DFT results

At the r2SCAN level, a neutral Te vacancy (next to 5 Ag and 1 Sb) in Ag3SbTe4 (space group C2/m) (24-atom cell) shows a density of states within about 0.4 eV of the Fermi level of 0.416 states/eV per atom.
At the v2-sregTM level, a two-dimensional structure of Mn2S6Ta (space group C2/m) (1 layer) shows a calculated band gap of 0.00 eV.
At the HSE12s level, BrNdS (space group P21/c) shows a largest spin moment on one atom of 2.984 μB.
According to r2SCAN+rVV10, KAuCdS2 (space group P2/c) has a hole mass (harmonic mean over directions) of 0.909 m_e.